Simulation summary

At the DFT (PBEsol) level, BaFLiSe (space group P4/nmm, no. 129) shows a mass per unit volume of 4.831 g/cm3, a mean distance to the closest neighbouring atom of 2.594 Å, an a-axis length of 4.250 Å, a unit-cell edge length c of 9.220 Å and an average distance from the Ba site to its 4 nearest neighbors of 2.611 Å.

At the WC level, Mg2HgCdTe4 (space group P3m1) shows a computed direct band gap of 0.514 eV.

At the EAM (force field) level, Ag₂Co₂Cu (space group I4mm, no. 107) shows a mean atomic volume of 14 Å³/atom.

At the HSE06 hybrid DFT level, perovskite thallium manganese fluoride (+1% uniaxial strain along [001]) shows a largest single-site spin moment (m_max) of 4.620 μB. In the lab, unstrained TlMnF3 (cubic perovskite, Pm-3m) shows an ordered moment of 4.9 μB (for Mn, 4.2 K, neutron diffraction).

According to CHGNet 0.3.0 (machine-learned potential), InNiPd₄ (space group Cmmm, no. 65) (at 3 GPa) has a mean atomic volume of 15 Å³/atom.

At the SOGGA11 level, rock-salt hafnium mononitride shows a polycrystalline transverse sound velocity of 3.697 km/s and a Debye temperature from elastic constants of 539.1 K. As measured, HfN (Fm-3m) has a Debye temperature of 421 K (B1, calorimetric, computed per mole of metal atoms, not per mole of all atoms, low-temperature specific heat).

At the DFT (PBEsol) level, MoO₅P (space group C2/c, no. 15) (at 2 GPa) shows a largest single-site spin moment (m_max) of 0.846 μB.

At the MACE-MPA-0 (machine-learned potential) level, Cs₂KMg₂Te₄Tl (space group Cm, no. 8) (+3% shear strain between [100] and [010]) shows an energy difference ΔE with respect to the unstrained lattice of 1.316 meV per atom and a τ of 0.323 GPa.

At the WC level, As₃La₅ (space group P6₃/mcm, no. 193) shows a density of states N(E) averaged over approximately E_F ± 0.4 eV of 0.987 states/eV per atom.

At the r2SCAN meta-GGA level, Fe4Pt2Au3 (space group Imm2) shows a total magnetic moment per atom of 1.5 μ_B/atom.

At the r2SCAN meta-GGA level, TiWMn4 (space group P-3m1) shows a density of states N(E) averaged over approximately E_F ± 0.4 eV of 1.227 states/eV per atom.

According to DFT (PBEsol), Au₅CoNi₂ (space group I4/mmm, no. 139) has a spin polarization ratio near the Fermi energy of -70.41 %, a largest single-site spin moment (m_max) of 1.790 μB, a magnetocrystalline anisotropy energy E_MCA (positive favors an easy axis) of 0.027 meV per atom, a K_u of 0.293 MJ/m³ and a M_orb for the most magnetic atomic species of 0.128 μB.

According to AM05, Ag2C2N2TeSe (space group P3m1) has a computed band gap E_g of 1.5 eV.

At the MACE-MPA-0 (machine-learned potential) level, S₇Sn₃TeTi (space group Pm, no. 6) (remark: doubtful: it includes the strain energy of another functional's geometry) shows an enthalpy of formation of -0.5 eV/atom.

According to DFT (PBEsol), CaMnRuSi₂ (space group I4̄m2, no. 119) (spins up-up-down) has a density of states N(E) averaged over approximately E_F ± 0.4 eV of 0.655 states/eV per atom, a spin polarization ratio near the Fermi energy of -3.90 %, a largest single-site spin moment (m_max) of 2.203 μB and an E − E(FM start) of 128.8 meV per Mn atom.

At the rev-vdW-DF2 level, Ni2Ag3 (space group I4/mmm) (remark: doubtful: it includes the strain energy of another functional's geometry) shows an enthalpy of formation of 0.1 eV/atom.